Simulation summary

1. (110) face of rutile GeO2 without adsorbates, reaction Ge* + SiCl4(g) → [1 Si in Ge's place]* + GeCl4(g) at a top Ge atom (originally bonded to 5 O), A = 1.43 nm² per surface cell: ωB97M-V//r²SCAN+rVV10 (remark: not checked against measurements; sensitive to the slab's thickness) ΔE of the conversion reaction -1.15 eV